First-principles data

LAK on r²SCAN geometries predicts that an O atom (bonded to 2 In and 1 Ga; 2.55 Å from the defect) at an O vacancy holding one H (charge +1; as H on metal; the missing O was bonded to 2 In and 1 Ga; nearest metals Ga at 1.7 Å, In at 2.1 Å, Zn at 3.3 Å, In at 3.4 Å and In at 3.6 Å) in a-InGaZnO₄ at a low density of 4.75 g/cm³ (remark: such values missed their lab check; a learned potential made the glass; includes a lasting rearrangement of the glass) has a nuclear quadrupole coupling constant C_Q of ¹⁷O of 5.72 MHz.